First-principles data

With LDA, we obtain for W4SnMo3S16 in P-6m2 (remark: doubtful: it includes the strain energy of another functional's geometry) a WMoS4–WSnS4 mixing energy (P-6m2 endmembers as reference) of 95.85 meV per atom.